Calculated properties

Nb2Ru (Fmmm); HSE06 (remark: doubtful: the average over energy may be far from the value at the Fermi level itself, and can even change the other way); density of states within about 0.4 eV of the Fermi level 0.613 states/eV per atom
CaRhGe3 (I4mm); LDA; density of states within about 0.4 eV of the Fermi level 0.375 states/eV per atom
La7Bi3N2 (I4/mmm), bismuth-site phosphorus (PBi) (9-fold site), 1 of 6 replaced; GGA-PBEsol; density of states within about 0.4 eV of the Fermi level 0.779 states/eV per atom
BaMg4In8 (C2/m), neutral Mg vacancy, 26-atom cell; r2SCAN+SOC; density of states within about 0.4 eV of the Fermi level 0.405 states/eV per atom
Mg2Zr2Ti (I4/mmm), neutral native zirconium interstitial (Zr_{i}), 65 atoms/cell; LDA; density of states within about 0.4 eV of the Fermi level 0.841 states/eV per atom
CaPd2PAs (I4mm), Sn substituting for As, 1 in 9; AM05; density of states within about 0.4 eV of the Fermi level 0.408 states/eV per atom
Sr3Sn5 (Cmcm); optB88-vdW; density of states within about 0.4 eV of the Fermi level 0.416 states/eV per atom
pyrochlore Eu2Sn2O7, oxygen-site sulfur (SO) (next to 4 Eu), 1 of 28 replaced; GGA-PBEsol; density of states within about 0.4 eV of the Fermi level 0.785 states/eV per atom; spin polarisation near the Fermi level 99.83 %; net spin moment of the cell 48 μB; largest spin moment on one atom 6.079 μB
HfIn2 (I4_1/amd); r²SCAN; density of states within about 0.4 eV of the Fermi level 0.355 states/eV per atom
Au5Ag4Zn4 (P-1), neutral gold vacancy (VAu) (next to 8 Au and 4 Zn), 26 atoms/cell; HSE06; density of states within about 0.4 eV of the Fermi level 0.271 states/eV per atom
Mg4In3 (P6_3/m), magnesium-site silver (AgMg) (next to 9 In and 3 Mg), 1 of 16 replaced; r2SCAN+SOC; density of states within about 0.4 eV of the Fermi level 0.371 states/eV per atom
RhPt4Cu7 (P-3m1), platinum-site aluminum (AlPt) (site 2 of 2), 25% Al-doped; GGA-PBEsol; density of states within about 0.4 eV of the Fermi level 0.571 states/eV per atom
Nb4Mo3Cr (P4/mmm); r²SCAN; density of states within about 0.4 eV of the Fermi level 0.783 states/eV per atom
Mo5Al3 (C2/c), molybdenum-site manganese (MnMo) (14-fold site), 1 of 20 replaced; BEEF-vdW; density of states within about 0.4 eV of the Fermi level 0.638 states/eV per atom; spin polarisation near the Fermi level 3.15 %; net spin moment of the cell 1.619 μB; largest spin moment on one atom 1.655 μB
ordered PtSSe0.5Te0.5 (P2/m), neutral sulfur-on-tellurium antisite (STe), 24 atoms/cell; HSE03; density of states within about 0.4 eV of the Fermi level 0.064 states/eV per atom
TaTiNi10 (C2/m); AM05; density of states within about 0.4 eV of the Fermi level 1.026 states/eV per atom
ordered TaWSe2.5Te1.5 (P1), neutral tungsten vacancy (VW) (next to 3 Se and 3 Te), 24 atoms/cell; v2-sregTM; density of states within about 0.4 eV of the Fermi level 0.377 states/eV per atom
Sc4TiAl3 (P4/mmm), neutral titanium-on-aluminum antisite (TiAl) (site 1 of 3), 32 atoms/cell; GGA-PBEsol; density of states within about 0.4 eV of the Fermi level 0.942 states/eV per atom; spin polarisation near the Fermi level 8.74 %; net spin moment of the cell 11.08 μB; largest spin moment on one atom 1.676 μB
TiNb2Pt (P4_2/mmc), platinum-site palladium (PdPt), 1 of 8 replaced; r2SCAN+SOC; density of states within about 0.4 eV of the Fermi level 0.819 states/eV per atom
cubic ZrC, carbon-site boron (BC), 1 of 16 replaced; r²SCAN; density of states within about 0.4 eV of the Fermi level 0.170 states/eV per atom
anti-ReO3-type Na3N, nitrogen-site carbon (CN), 1 of 8 replaced; r²SCAN; density of states within about 0.4 eV of the Fermi level 0.598 states/eV per atom
CuCdZn2O4 (P3m1), F substituting for O (next to 3 Cd and 1 Cu), 25% F; TPSS; density of states within about 0.4 eV of the Fermi level 0.245 states/eV per atom; net spin moment of the cell 0.000 μB; largest spin moment on one atom 0.000 μB
SrRu2GeP (I4mm), ruthenium-site cobalt (CoRu), 1 of 10 replaced; optPBE-vdW; density of states within about 0.4 eV of the Fermi level 0.422 states/eV per atom
Ta3AlC2 MAX phase; HSE06; density of states within about 0.4 eV of the Fermi level 0.125 states/eV per atom
ordered Rh2Al1.5Ga0.5Ge (Cm); GGA-PBEsol; density of states within about 0.4 eV of the Fermi level 0.432 states/eV per atom; energy of mixing from Rh2Ga2Ge and Rh2Al2Ge in the P-3m1 structure -1.411 meV/atom
corundum-type Ti2O3 (R-3c), Au substituting for Ti, 25% Au; GFN1-xTB (tight binding); density of states within about 0.4 eV of the Fermi level 0.866 states/eV per atom
Au2Cu2Sn3Bi (P3m1), neutral carbon interstitial defect (C_{i}), 32 atoms/cell; SOGGA; density of states within about 0.4 eV of the Fermi level 0.397 states/eV per atom
Ti2MoCu (Fm-3m), neutral titanium vacancy (VTi), 32 atoms/cell; r²SCAN; density of states within about 0.4 eV of the Fermi level 0.753 states/eV per atom
MgScNiCu (F-43m), scandium-site cadmium (CdSc), 1 of 8 replaced; SG4; density of states within about 0.4 eV of the Fermi level 0.607 states/eV per atom
Sr2AgGa4Ge3 (C222), In substituting for Ga (site 2 of 3), 1 in 12; optB88-vdW; density of states within about 0.4 eV of the Fermi level 0.327 states/eV per atom
LaNi2Ga (R-3m); LDA; density of states within about 0.4 eV of the Fermi level 0.740 states/eV per atom
YbCuAl2 (C2/m); N12; density of states within about 0.4 eV of the Fermi level 0.411 states/eV per atom